Crystal & Symmetry & System & Theory & Remark & Result \\
\hline
Fe₂CoGe & F4̄3m & - & WC & - & volume 11 Å³/atom \\
Sb₂SSe₂ & - & isolated sheet, bilayer, 0° twist, Se atop S & r²SCAN+D4 & - & ionization potential 5.4 eV \\
CaLaCu₂Si₂Ge₂ & Cm & superlattice, 2/2 stacking & PET-OMat-S (machine-learned potential) & - & formation energy -0.5 eV/atom \\
BaMg₂AuCd & I4mm & - & SevenNet-0 (machine-learned potential) & doubtful: it relaxed to a cell whose proportions differ from the given one's by over 8% & shear modulus (Hill average) 10.69 GPa; Young's modulus (Hill average) 29.14 GPa; elastic constant C11 51.12 GPa; elastic constant C12 24.26 GPa; elastic constant C13 31.83 GPa; elastic constant C33 42.35 GPa \\
Hg₄SrBiAs & R3̄m & superlattice, 2/2 stacking & PET-OMAD-S (machine-learned potential) & - & volume 26 Å³/atom \\
In₂SeS & - & isolated sheet, bilayer, 0° twist, S atop In & r²SCAN+rVV10 & doubtful & electron affinity 4.4 eV \\
MnCu5 & Amm2 & - & HSE06 & not the ground state; doubtful: it includes the strain energy of another functional's geometry & formation energy 0.0 eV/atom \\
Hf₂CoPd & Amm2 & - & LAK & - & density of states within about 0.4 eV of the Fermi level 0.675 states/eV per atom \\